DFT results

Formula  Space group  System  Method  Remark  Result
reaction SiCl2N(C(CH3)(NCH3))(CH3)* → Me-amd* + SiCl2* on Sc/Si-terminated ScSi(010) (axes c < a < b)  -  Me-amd: N,N'-dimethylacetamidinate  rev-vdW-DF2  the program warned about an electronic state; further bonds break past the saddle  stretched N-Si bond length in the TS geometry (bond breaking) 2.53 Å; magnitude of the TS imaginary frequency with the slab atoms held fixed 156 cm⁻¹; q_ads(TS), net Bader charge -1.28 e; ZPE correction to the forward barrier -0.02 eV
reaction CH3C(C)CC(CH)CH2* + O* → CH2C(C)CC(CH)CH2* + OH* on the Ru(10-15) surface  -  -  harmonic transition-state theory on rev-vdW-DF2  this method missed its lab check on barriers  lg(k_f/s⁻¹) at 200 °C, site-normalised, unit coverages 1.8; lg(k_f/s⁻¹) at 300 °C, site-normalised, unit coverages 3.6; lg(k_f/s⁻¹) at 400 °C, site-normalised, unit coverages 4.9; log10(k_rev/s⁻¹) at 300 °C, per site at unit coverages 4.3
surface-bound SiI2 on (210)-oriented TiSi (silicon termination, axial lengths b < c < a)  -  -  optB88-vdW//rev-vdW-DF2  the same calculation in rev-vdW-DF2 missed its lab check; a bond is so stretched that an adsorbate may be little more than its pieces  E_ad (negative = bound) -2.91 eV; ΔE_form with HI, SiH4 and H2 gases as the energy reference -3.03 eV
the aqueous cleavage of the Si-O bond of Si(OH)3-OAs(OH)2 (a cluster model of arsenic-doped oxide) by F⁻  -  3 further explicit waters, etchant at 1 mol/L, associative path  ωB97M-V/SMD//B3LYP-D4  this method missed its lab check; the change with temperature is unreliable  overall free-energy barrier ΔG‡ (80 °C, largest climb from the reactants or any earlier minimum) 54.3 kJ mol⁻¹; base-10 logarithm of the per-bond Eyring rate in s⁻¹ at 80 °C and an etchant concentration of 1 mol L⁻¹ 4.8
the gas-phase reaction Ti(iPr)4 → TiH(iPr)3 + propene  -  -  PBE0-D3(BJ)  -  magnitude of the imaginary vibrational frequency at the first-order saddle point 69 cm⁻¹; TS C-H bond distance (cleaving bond) 2.129 Å; TS Ti-C bond distance (cleaving bond) 2.646 Å; d(Ti-H) of the forming bond in the transition state 1.719 Å
C15 Mo2Zr  #227  orientation-averaged, single crystal, diffuse surface scattering (p = 0)  r2SCAN with spin–orbit coupling + a Boltzmann size-effect model  not checked against measurements; its bulk resistivity comes from a calculation that missed its lab check  thin-film resistivity at 295 K and 5 nm thickness 24.3 micro-ohm cm; thin-film resistivity at 295 K and 10 nm thickness 18.7 micro-ohm cm; thin-film resistivity at 295 K and 20 nm thickness 15.7 micro-ohm cm; thin-film resistivity at 295 K and 50 nm thickness 14.0 micro-ohm cm
the reaction COOH* → CO2* + H* on Ir(111)  -  -  harmonic transition-state theory on optB88-vdW//rev-vdW-DF2  the same calculation in rev-vdW-DF2 missed its lab check on barriers  lg(k_fwd/s⁻¹) at 200 °C 4.0; lg(k_fwd/s⁻¹) at 300 °C 5.6; lg(k_fwd/s⁻¹) at 400 °C 6.7; log10(k_rev/s⁻¹) at 300 °C, per site at unit coverages 3.5
a-InGaO (In:Ga = 1:5)  -  O atom (bonded to 3 Ga; 1.92 Å from the defect) at an O vacancy (charge +2; the missing O was bonded to 3 Ga; nearest metals Ga at 1.7 Å, Ga at 2.1 Å, Ga at 2.2 Å, Ga at 2.4 Å and Ga at 3.2 Å)  r²SCAN  not checked against measurements; a learned potential made the glass; without the cell's charged background, about 0.2 eV higher per unit of positive charge; with the core hole its sign may differ  ΔE_B(O 1s, initial state) with respect to the pristine-film O average -0.22 eV; defect-induced initial-state shift in the O 1s binding energy of the same atom -0.30 eV
Si0.5Ge0.5(100)-(2×1):H (1 H per dimer atom)  -  reaction Si-H* + SiH2Cl2 → Si-Cl* + SiH3Cl, 1.22 nm² supercell  r2SCAN+rVV10  not checked against measurements; one random arrangement of the alloy  energy change of reaction from isolated reactants to adsorbed products -0.23 eV; E(separated products) − E(separated reactants) 0.02 eV; desorption energy of the gaseous by-product 0.25 eV
surface species AlH2(Me-amd) on aluminum/scandium-terminated Al3Sc(111)  -  Me-amd: N,N'-dimethylacetamidinate  rev-vdW-DF2  some starts fell apart, so it may be short-lived  ΔZPVE on adsorption 0 eV; net Bader charge of the adsorbate -1.77 e; adsorption-induced work function change at a coverage of one adsorbate per 1.16 nm² -0.47 eV; highest harmonic wavenumber of the adsorbate 3023 cm⁻¹
hexagonal MoP (molybdenum phosphide)  #187  suspended (0001)-oriented film, 4.93 nm in thickness,, 31-layer slab, Mo-terminated on both sides  RPBE on rescaled r2SCAN geometries  this method missed its lab check on elements' work functions  work function 3.92 eV
non-crystalline In–Ga–Zn oxide with [In]:[Ga]:[Zn] = 1:3:2  -  O atom (neighbours Ga at 1.83 Å (which has 4 O), Ga at 1.83 Å (5 O), Zn at 1.89 Å (4 O)), undefected host, quenched structure no. 4, broadening width 1 eV, energies corrected to reproduce the experimental peak in ZnO  LAK with a full core hole on r2SCAN geometries  not checked against measurements; a learned potential made the glass  cross section at the 1st of 2 maxima in the O K-edge NEXAFS spectrum 1.38 Mb; σ_abs at O K-edge peak 2 of 2 0.66 Mb
HfF4(100) with a single HfF4 unit added  -  reaction Hf* + 4 F* + 4 Hacac(g) → Hf(acac)4(g) + 4 HF(g) at the added Hf atom (originally bonded to 6 F), 1.52 nm² surface cell  ωB97M-V//r2SCAN+rVV10  r2SCAN+rVV10 missed its lab check on which materials etch  overall reaction energy per removed atom 1.72 eV
diamond cubic silicon  -  germanium–carbon complex (Ge_Si–C_i), charge +1, spin 1/2, about Cs symmetry, nucleus: Si with 4 Si at 2.34 to 2.36 Å, 3.28 Å from the atom with the most spin, mean of 2 alike  r2SCAN on HSE06 geometries  sensitive to the k-mesh; rough, as it's sensitive to the k-mesh; the isotropic part lacks core polarization  isotropic hyperfine constant a(²⁹Si) -28.4 MHz; anisotropic ²⁹Si hyperfine constant b (A∥ = a + 2b) -5.02 MHz
α-gallium nitride  -  hydrogen–nitrogen complex (H_i–N_i), charge 0, C1 symmetry, local vibrational mode: the 2nd highest of 8, a bend or wag of H across its bond to N  r²SCAN  -  ν_harm(¹⁵N) − ν_harm(¹⁴N) for isotopic substitution of the defect N -2.6 cm⁻¹; change in harmonic vibrational frequency upon ¹⁵N labeling of one ¹⁴N located 1.02 Å from the H of the defect -1.9 cm⁻¹
the asymmetric 61.9° grain boundary (1 -5 5)/(-7 -1 1) (Σ17) in L12 Zr3Al  -  -  LAK + Landauer transport  the same calculation in r2SCAN missed its lab check on pure metals' clean boundaries; may depend on the cell's size; a form of nearly equal energy has another resistance  specific resistance 3.17 fΩ m²; mean electron reflectivity seen from the (1 -5 5) grain 62.1 %; mean electron reflectivity seen from the (-7 -1 1) grain 62.5 %; G/A (Landauer) 0.1965 ×10¹⁵ S/m²